Simulation summary

zinc-blende gallium monoarsenide (F-43m), point defect Bi<sub>Ga</sub>, total spin moment of 0 μB in the +2 charge state and 1 μB in the +1 charge state | DD-r2SCAN (remark: from an extrapolated curve; such barriers missed their lab check, and real ones can be far lower) | classical activation energy for electron capture at charge +2, from the CC diagram: 1.51 eV
cubic ruthenium monosilicide (Pm-3m), relaxed [111] tensile loading at a fixed hydrostatic pressure of 4 GPa, with the pressurized crystal as the stress and strain reference | RPBE (remark: past the first instability in r2SCAN) | Cauchy stress at 10% tensile strain: 15.5 GPa | Cauchy stress at 12.5% tensile strain: 17.4 GPa | Cauchy stress at 15% tensile strain: 18.7 GPa | Cauchy stress at 17.5% tensile strain: 19.5 GPa | Cauchy stress at 20% tensile strain: 19.9 GPa | Cauchy stress at 22.5% tensile strain: 20.2 GPa
the Σ17 (410)[001] symmetric tilt grain boundary in fcc Cu, pulled along its normal at 0 K with the lateral lattice held, 54-site bicrystal 3.6 Å across at its narrowest with boundaries 12 Å apart, 450 eV cutoff, strain counted from the clean bicrystal's length, tension positive | GGA-PBEsol | normal stress at 0% strain: -0.5 GPa | normal stress at 3% strain: 4.8 GPa | normal stress at 6% strain: 9.4 GPa | normal stress at 9% strain: 12.6 GPa | normal stress at 12% strain: 15.5 GPa | normal stress at 13.5% strain: 16.6 GPa
diamond cubic elemental silicon (Fd-3m), C<sub>Si</sub>-N<sub>i</sub> associate, total spin moment of 0 μB in the +1 charge state and 1 μB in the 0 charge state | HSE | trap level E<sub>t</sub> − E<sub>v</sub> (0/+): 0.44 eV | trap depth E<sub>c</sub> − E<sub>t</sub> (0/+): 0.70 eV